Calculated properties

Within r2SCAN+rVV10, HfO2(100) (polar orthorhombic hafnia type) with a Cr(110) overlayer is found to have an interface spacing of 1.54 Å.
Pt(001) on LiF(110) (rock salt structure) was studied in r2SCAN+rVV10, where its interface spacing equals 2.45 Å.
zircon-structured ZrSiO4(101) with a Ni(001) overlayer was studied in r2SCAN+rVV10, where its interface spacing equals 1.90 Å.
SnO2-terminated cubic perovskite-structured BaSnO3(001) with an Ir(111) overlayer was studied in r2SCAN+rVV10, where its interface spacing equals 2.16 Å.